Q: What does r2SCAN+rVV10 give for intermetallic GdRuIn5 [P4/mmm]?
A: The theoretical density is 8.68 g/cc, the energy relative to the most stable decomposition products is 1 meV per atom, the atomisation energy per atom is 3.85 eV/atom and the density of states at the Fermi energy is 0.35 per eV per atom.